Computed values

The etch step (*O)2SiF2 + H(g) → (*O)SiHF2 + *O• (H• breaking the Si-O back bond, from the Si side; once the site has reacted with 1 HF) on α-cristobalite SiO2(101) with 4.9 F per nm² (1.63 nm² cell) was studied in transition-state theory on HSE06-D3(BJ)//r²SCAN+rVV10 with a CCSD(T) cluster correction (remark: this method missed its lab check on barriers; semilocal DFT tends to lower or remove radicals' barriers), where its log10 of the rate per empty site in s⁻¹ for gas-phase reactant at 1 Torr crossing the barrier at 25 °C equals -45.4, its log10 of the rate per empty site in s⁻¹ for gas-phase reactant at 1 Torr crossing the barrier at 250 °C equals -23.7 and its log10 of the rate per empty site in s⁻¹ for gas-phase reactant at 1 Torr crossing the barrier at 600 °C equals -12.3.
Within r²SCAN-D4//ωB97X-D3(BJ), the reaction HONO(g) + e⁻ → NO⁺(g) + OH(g) + 2e⁻ (parent molecule: nitrous acid) is found to have a thermodynamic energy threshold E_thr at 0 K of 11.72 eV.
Within r²SCAN+rVV10, the reaction [C2H3O2]* + HfCl4 → Cl* + [C2H3O2]HfCl3* at a full inhibitor layer of acetic acid (bound by AcOH + OH* → C2H3O2* + H2O; 4.1 per nm²), less one molecule per cell, on amorphous TiO₂ film surface with an areal OH density of 4.1/nm² (A = 1.46 nm² per cell) (remark: one patch of a glass that a learned potential made) is found to have a r‡(Hf–O) for the reacting atoms of 2.19 angstrom, a r‡(Cl–Ti) for the reacting atoms of 2.38 angstrom, a r‡(Hf–Cl) for the reacting atoms of 2.99 angstrom and a r‡(O–Ti) for the reacting atoms of 3.57 angstrom.
Within r²SCAN+rVV10, MoCl5 adsorbed on a full inhibitor layer of ethanol (bound by EtOH → C2H5O* + ½ H2; 4.2 per nm²) on bare Pt(111) surface (A = 1.67 nm² per cell) (remark: not checked against measurements; the reference layer relaxed to a lower form) is found to have a molecular adsorption energy, E(surface + molecule) − E(surface) − E(molecule) of -1.50 eV.